First-principles data

| formula | symmetry | system | functional | remark | result |
|---|---|---|---|---|---|
| gallium mononitride (GaN) | - | fluorine–boron complex (F_N–B_Ga), charge 0, atom: F with 1 B at 1.44 Å, part of the defect | HSE06 ΔSCF on r²SCAN geometries | such values missed their lab check, which had only other elements | core-level F 1s binding-energy shift (relative to F on N's site at charge +2) -1.57 eV |
| uncoated Cu₂O(111) substrate | - | ordered monolayer of the sulfonic acid C8H18O3S (R-SO3H → RSO3* + H*, R = octyl, H* on a surface anion) | BEEF-vdW on rev-vdW-DF2 geometries | not checked against measurements; a non-stoichiometric surface may be more stable; a small difference, which magnifies errors; at one density or more, not every molecule is bonded to the surface; at one density or more, protons moved, so the layer isn't quite the equation's product; at one density or more, includes a rearrangement of the surface | reaction energy per added molecule (on going from 3.23 to 4.84 per nm², negative if favourable) -0.9 eV |
| first transition state in the aqueous cleavage of the Si-O bond of Si(OH)2F-OSi(OH)3 (a cluster model of SiO2) by H2O2 (keeping its O-O bond) | - | 3 further explicit waters, etchant at 1 mol/L, associative path; at this point: Si-O forms and H transfer | B3LYP-D4/C-PCM | - | Si-O distance (bond to the leaving group) 1.659 Å; magnitude of the imaginary frequency 491 cm-1; Si-O distance (forming bond) 1.948 Å; angle between the forming bond and the bond to the leaving group 85 degrees |
| clean m-ZrO₂(1̄11) | - | surface Zr atom (bonded to 6 O and H; 1.3 Å below the adsorbate-free surface's top heavy atom) beside intact adsorbed HfCp(NMe2)3, θ = 0.75 nm⁻² | r²SCAN ΔSCF on r²SCAN+rVV10 geometries | its lab check passed, but had no case like this; less sure, as electrons probably drifted into a level that the hole pulls down; less sure for a transition metal in a compound | core-level Zr 3d5/2 binding-energy shift (relative to the substrate's own line) 0.16 eV; final-state (screening) part of the Zr 3d5/2 shift (relative to the substrate's own line) -0.11 eV |
| SiH₂Br₂(ads) on Mo(111) | - | - | rev-vdW-DF2 | some starts fell apart, so it may be short-lived | shortest bond from adsorbate Br to surface Mo 2.83 Å; Br-Si bond length within the adsorbate 2.27 Å; longest Si-H bond length within the adsorbate 1.51 Å |
| Ag-for-W substitution in amorphous WN | - | site average | r²SCAN | a learned potential made the glass | Bader charge of Ag 0.33 e; Bader volume of Ag 15.2 Å³; magnetic moment of Ag 0.0 μB; distance from Ag to its nearest atom 2.21 Å |
| low-density amorphous structure of InGaZnO₄ at 4.75 grams per cubic centimetre | - | Zn atom (bonded to 4 O at 1.89 to 2.09 Å), undefected host, quenched structure no. 1 | r²SCAN with semicore states | such values missed their lab check; a learned potential made the glass | quadrupole coupling C_Q of ⁶⁷Zn 26.4 MHz |
| gaseous Ti(NEtMe) | - | name: (ethylmethylamido)titanium | ωB97X-D3(BJ) | a ground state's spin is unsure | zero-point energy 2.988 eV |
| Si(100)-(2×1):F with one F per dimer atom | - | etch step F2(g) → F (on a further Si and a further Si) + F (on the site's own Si), with the surface's Si-Si parted (the first reaction of F2 near the Si-Si back bond of (*Ge)(*Si)SiF2; once the site has reacted with 1 F2; Ge in place of one of the site's Si neighbours), periodic slab with a lateral area of 1.18 nm² | r²SCAN+rVV10 | its k-points omit Γ, so the gap may be too wide | highest occupied level of the slab (before the step, relative to vacuum) -6.73 eV; lowest unoccupied level of the slab (before the step, relative to vacuum) -5.28 eV |
| Sn-substituted anatase TiO₂ (1 Sn on Ti sites per 8 formula units) | - | (101) film at +2% biaxial strain, space group Cm, the ideal anatase cell's axes, single domain at 0 K and fixed strain | GGA-PBEsol | the same calculation in r2SCAN+rVV10 missed its lab check | mean static permittivity 79.9; static permittivity normal to the film 46.5; static permittivity along a 51.9; static permittivity along b 162; static permittivity along c 26.0 |
| gaseous Cr(acac)3⁺ | - | triplet, cation of: tris(acetylacetonato)chromium | B2GP-PLYP-D3(BJ)//ωB97X-D3(BJ) | a ground state's spin is unsure | electronic energy of the quintet relative to the triplet 0.05 eV |
| ion-pair production in the gas phase (e + SbHCl → SbCl⁺ + H⁻ + e) | - | - | CCSD(T)//ωB97X-D3(BJ) | not checked against measurements | thermochemical threshold energy at 0 K 10.14 eV |
| dissociative electron ionisation of isolated Ir(C₂H₄)(CO) (products: Ir(CO), C₂H₄⁺, 2 e⁻) | - | - | r²SCAN-D4//ωB97X-D3(BJ) | not checked against measurements | thermochemical threshold energy at 0 K 11.95 eV |
| Ga₂O₃ with an amorphous structure | - | O atom (bonded to 3 Ga; 3.01 Å from the defect) at an O vacancy (charge +2; the missing O was bonded to 3 Ga; nearest metals Ga at 2.4 Å, Ga at 2.5 Å, Ga at 2.6 Å, Ga at 3.5 Å and Ga at 3.5 Å) | HSE06 on r²SCAN geometries | such values missed their lab check; a learned potential made the glass; includes a lasting rearrangement of the glass | quadrupole coupling C_Q of ¹⁷O 5.36 MHz |
| an isolated pair of neutral Cr and W atoms | - | lowest electronic state found, relative to the separate atoms | scalar-relativistic MP2 | not checked against measurements; lacks spin-orbit coupling, which matters here | interaction energy (1.1 Å apart) 63.58 eV; interaction energy (2 Å apart) -0.510 eV |
| V₂B₃ | Cmcm, #63 | r²SCAN meta-GGA geometry, axes labelled b, a, c from longest to shortest | r²SCAN + Boltzmann transport with a constant mean free path | not checked against measurements | transverse orbital magnetoresistance Δρ/ρ (averaged over three axes, with field times mean free path at 100 T nm) 2.1 %; transverse orbital magnetoresistance Δρ/ρ (averaged over three axes, with field times mean free path at 1000 T nm) 46 %; longitudinal orbital magnetoresistance Δρ/ρ (averaged over three axes, with field times mean free path at 100 T nm) 1.2 %; longitudinal orbital magnetoresistance Δρ/ρ (averaged over three axes, with field times mean free path at 1000 T nm) 19 % |
| cyclo[CCHCHCHCH]* → CHCHCHCCH* on Ru(101̄1) | - | - | RPBE//rev-vdW-DF2 | not checked against measurements | reaction energy (each species adsorbed separately) -0.42 eV |
| lutetium-doped HfO₂ in the polar Pca2_1 phase, Lu on 12.5% of cation sites with compensating V_O on 3.12% of O sites | - | zero stress, single Hf₂₈Lu₄O₆₂ SQS cell, homogeneous polarization switching with polar and spacer layers interchanged | r²SCAN+rVV10 | this method missed its lab check; real films switch at far lower fields | intrinsic coercive field from the path's steepest slope (forward) 9.3 MV/cm; intrinsic coercive field from the path's steepest slope (backward) 5.2 MV/cm |
| gaseous Ir(CO)(NH3) | - | name: ammine(carbonyl)iridium | B2GP-PLYP-D3(BJ)//ωB97X-D3(BJ) | not checked against measurements; includes a large, rough spin-orbit shift | vertical electron affinity 0.69 eV; adiabatic electron affinity 0.84 eV; anion vertical detachment energy 0.87 eV |
| elementary step SiHCl* + * → SiH* + Cl* on tetragonal WSi₂(112) with Si termination | - | - | harmonic transition-state theory on r²SCAN+rVV10//rev-vdW-DF2 | the same calculation in rev-vdW-DF2 missed its lab check on barriers; a lower minimum than the products' lies just after the saddle | log10 of the backward rate constant in s⁻¹ (300 °C, per site at unit coverages) 6.5 |
| the aqueous cleavage of the Si-Si bond of Si(OSiH3)3-SiH3 (a cluster model of silicon under its native oxide) by OH⁻ | - | 3 further explicit waters, etchant at 1 mol/L, associative path | ωB97M-V/SMD//B3LYP-D4 | this method missed its lab check | gas-phase electronic part of the Gibbs energy barrier at 25 °C -77.0 kJ/mol; continuum solvation part of the Gibbs energy barrier at 25 °C 51.2 kJ/mol; zero-point part of the Gibbs energy barrier at 25 °C 5.1 kJ/mol; thermal enthalpy part of the Gibbs energy barrier at 25 °C -4.1 kJ/mol; entropic (-TΔS) part of the Gibbs energy barrier at 25 °C 67.3 kJ/mol |
| anatase TiO2 with 4 interstitial H and 1 Ti vacancy in 8 formula units | - | most stable configuration found, fully relaxed cell | LDA | the same calculation in r2SCAN+rVV10 missed its lab check; these methods wrongly put other TiO2 phases below rutile | energy relative to the rutile phase -8.0 meV per formula unit |
| pair of neutral O and F atoms in vacuum | - | lowest-energy electronic solution found | scalar-relativistic r²SCAN | the basis may hold a barely bound electron too tightly | highest occupied orbital energy (0.7 Å apart) -0.91 eV |
| Pbcn GeO₂ (100) slab model (α-PbO₂ prototype, 4 cation layers, no substrate) | - | 4.3 x 5.3 x 4.8 Å reference cell for hkl, uncovered surfaces | r²SCAN+rVV10 | not checked against measurements | surface stress along the cell's 4.77 Å edge (positive if tensile) -4.41 N/m; surface stress perpendicular to the cell's 4.77 Å edge (positive if tensile) -1.79 N/m; magnitude of the shear surface stress along the cell's 4.77 Å edge 0.00 N/m |
| Sc-substituted anatase TiO₂ with 2 Sc on the Ti sublattice and 1 vacancy on the O sublattice per 24 f.u. | - | Pmm2 symmetry, lowest in energy of the configurations tested, relaxed at zero stress, axes as in ideal anatase (a ≤ b) | GGA-PBEsol | the same calculation in PBEsol on the r2SCAN+rVV10 structure missed its lab check | optical permittivity along a 6.51; optical permittivity along b 6.26; optical permittivity along c 5.94 |
| bare HfO₂(001) (monoclinic, rearranged, 2.8 O replaced per nm², 2 Br added per O removed) | - | reaction O(surface) + Br2(g) → 2 Br(surface) + 1/2 O2(g), lateral cell area of 1.05 nm² | r²SCAN+rVV10 | not checked against measurements; a rebuilt layer, which a real surface needn't reach | mean reaction energy (from zero up to this coverage) -0.53 eV |
| amorphous SiC:H with a hydrogen content of 42 at.% (simulation cell Si₄₀C₄₄H₆₀) | - | reaction Si-C + HF → Si-F + H-C of one molecule with one Si-C bond, at one 1.9 Å bond picked for a low transition state, with the attacked Si bonded to 4 C, and the leaving C to 4 Si at angles of 84°, 104° and 136° to the bond, at the transition state | r²SCAN+rVV10 | the glass is a bond-switching model | Bader charge of the attacked Si 2.78 e; Bader charge of the leaving C -2.42 e; Bader charge of the molecule's F -0.80 e; Bader charge of the transferred H 0.34 e |
| single Ru adatom on one pseudomorphic layer of Pt grown on Ir(111) | - | - | transition-state theory on PBEsol with r²SCAN+rVV10's prefactor | not checked against measurements; the added element's arrangement is assumed; only a scale, as the barrier is under 3 kT | rate per path of hopping in the easiest direction (400 °C) 9.9e+10 s⁻¹ |
| the CsCl-type NiAl(110) / about 10 Å of melt-quenched Ti3SiN4 / CsCl-type NiAl(110) junction | - | the lowest in energy of 3 small samples, listed from the bottom up, close-packed rows parallel | r²SCAN | this method missed its lab check; a learned potential made the glass; it has moments that may be an artifact | rigid work of separation (at the weakest rigid cut) 2.62 J/m²; relaxed work of separation (at the weakest rigid cut) 1.98 J/m²; rigid work of separation (between the lower NiAl and the Ti3SiN4) 3.76 J/m²; rigid work of separation (between the Ti3SiN4 and the upper NiAl) 2.92 J/m² |
| the gas-phase dissociative ionization e⁻ + SiH3(NEt2) → SiH2(NEt2)⁺ + H + 2 e⁻ | - | - | CCSD(T)//ωB97X-D3(BJ) | not checked against measurements | thermochemical threshold energy at 0 K 9.86 eV |
| gas-phase electron-impact dissociative ionization e + ReO₂H → Re(O)H⁺ + O + 2e | - | - | PBE0-D3(BJ)//ωB97X-D3(BJ) | not checked against measurements; a ground state's spin is unsure | thermochemical threshold energy at 0 K 15.31 eV |
| pristine (010) facet of Pnma NiSi (smallest lattice constant b) | - | surface Si atom (bonded to 4 Ni and Si, and to Si of the adsorbate; 0.1 Å above the adsorbate-free surface's top heavy atom) beside intact adsorbed SiH3, θ = 0.89 nm⁻² | r²SCAN+rVV10 | the thin slab distorts; the surface is metastable, as it has a lower form; at best metastable, as a reacted form is lower | shortest bond length Si-Ni 2.27 Å; longest bond length Si-Ni 2.64 Å; bond length Si-Si 2.47 Å; bond length Si-Si (to the adsorbate) 2.33 Å |